Simulation summary

With r2SCAN, we obtain for Nb3Si (I-42m, tetragonal) an enthalpy of formation of -0.4 eV atom⁻¹.

Calculations on marcasite LiO2 (Pnnm) (compare: mixture) with PBEsol yield a PBEsol band gap of 0.00 eV.

With HSE06, we obtain for LuLiO2 (Fd-3m, cubic) a calculated minimum direct energy gap of 5.84 eV, a crystal density of 7.45 g/cc and a formation energy ΔE_cp relative to the most competing phases of 107 meV/atom.

With r2SCAN+U+rVV10, we obtain for Mn2GdNa3O6 (P-1, triclinic) an enthalpy of formation of -2.3 eV atom⁻¹.

With r2SCAN, we obtain for NpPtGa (P213) a crystal density of 12.19 g/cc, a formation energy ΔE_cp relative to the most competing phases of 118 meV/atom, a cohesive energy (E_coh) of 5.13 eV atom⁻¹ and a total density of states (TDOS) at E_F of 0.39 per eV per atom.

With r2SCAN+U, we obtain for Co5Li3O8 (R-3m, rhombohedral) a largest atom-resolved magnetic moment of 2.55 μ_B, a μ_0M_s of 0.00 T and an energy of the lowest non-ferromagnetic order relative to the ferromagnetic state of -103.4 meV per magnetic atom.

Calculations on RuPI (P213, cubic) with r2SCAN yield an enthalpy of formation of -0.1 eV atom⁻¹.

With r2SCAN, we obtain for MgCsSb (P213, cubic) an atomic volume of 40 A^3/atom.

With LDA, we obtain for NbTeSe (P63mc, hexagonal) a crystal density of 7.39 g/cc and a total density of states (TDOS) at E_F of 0.95 per eV per atom.

Calculations on HSi2O3Br (P1, triclinic) with rev-vdW-DF2 yield an exfoliation energy per unit area of 8.4 meV Å⁻².

Calculations on HfIrH (Cmcm) (no spin) with r2SCAN yield an atomic volume of 13 A^3/atom.

Calculations on GaCe3 (Pm-3m, cubic) with r2SCAN yield a total magnetic moment per atom of 1.0 μ_B/atom.